According to HSE06, O interstitial near the SiO2–Si(110) interface (d = 1.7 Å into Si from interface 1, 2-fold Si coordination for q = 0, 2-fold for q = -2) (remark: one site in one model; one charge is only metastable; its rebonding leaves an atom further out short of a bond; the defect moves or rebonds away from this site; its depth differs with its charge; this method missed its lab check) has a thermodynamic charge-state transition energy (0/-1) from the top of the silicon valence band of 3.92 eV, a trap level depth Ec − Et for the 0/-1 transition, relative to Ec of silicon of -2.79 eV, a (0/-1) charge transition level above the a-SiO2 VBM of 7.45 eV, a thermodynamic transition level (0/-1), energy below the conduction band minimum of amorphous SiO2 of 0.02 eV, a thermodynamic charge-state transition energy (0/-2) from the top of the silicon valence band of 2.43 eV and a trap level depth Ec − Et for the 0/-2 transition, relative to Ec of silicon of -1.31 eV.

At the HSE06 level, H interstitial near the interfaces of HfO2 on SiO2 on Si(110) (0.1 Å into the Si from interface 1, the upper (110) face of Si against SiO2, bonded to 1 O at charge +1, bonded to 1 Si at charge -1) (remark: one site in one model; its depth differs with its charge; this method missed its lab check) shows a thermodynamic charge-state transition energy (+1/-1) from the top of the silicon valence band of 1.03 eV, a trap level depth Ec − Et for the +1/-1 transition, relative to Ec of silicon of 0.09 eV, a (+1/-1) charge transition level above the a-SiO2 VBM of 4.57 eV, a thermodynamic transition level (+1/-1), energy below the conduction band minimum of amorphous SiO2 of 2.90 eV, a (+1/-1) charge transition level above the a-HfO2 VBM of 3.88 eV and a thermodynamic transition level (+1/-1), energy below the conduction band minimum of amorphous HfO2 of 1.67 eV.